Calculated properties

Crystal; System; Theory; Remark; Result
reaction [CdCl(H2O)5]⁺ + Cl⁻ ⇌ [CdCl2(H2O)4] + H2O in aqueous solution; -; r2SCAN-D4/SMD//B3LYP-D4 with no outer waters; "the same calculation in ωB97M-V/SMD missed its lab check; the method's mean absolute error on like measurements is 8.8 log units"; base-10 logarithm of the binding constant K at 25 °C 8.6
amorphous InGaZnO4; "Ga atom (bonded to 5 O; 3.38 Å from the defect) at interstitial H (charge +1; as a hydroxyl; nearest metals Ga at 2.5 Å, Zn at 2.6 Å, Zn at 2.7 Å, In at 2.7 Å and Zn at 3.1 Å)"; LAK on r2SCAN geometries; "such values missed their lab check; a learned potential made the glass"; ⁷¹Ga quadrupole coupling C_Q (eQV_zz/h) 20.4 MHz
gaseous FeCp; name: (cyclopentadienyl)iron; ωB97M-V//ωB97X-D3(BJ); a ground state's spin is unsure; ground-state spin multiplicity (2S + 1) 6
dissociation of adsorbed cyclo[CH(SiCl3)CHCHCHCH] into cyclo[CH(SiCl2)CHCHCHCH]* and Cl* on Co/Si-terminated CoSi2(110); -; rev-vdW-DF2; not checked against measurements; reaction energy with each species adsorbed separately -0.81 eV